La_Ti in the TiN(001)/a-HfO₂/TiN(001) stack with 5.2 excess O per nm², N = 8.6×10¹³ cm⁻², 1.2 Å from the electrode's outermost plane at interface 1, site with 5 N and 1 O bonds by HSE06 (remark: one site in one model; includes a wider rearrangement of the stack; only its sign was checked against measurements) -> shift of the electron barrier (positive if the effective work function rises) 0.14 eV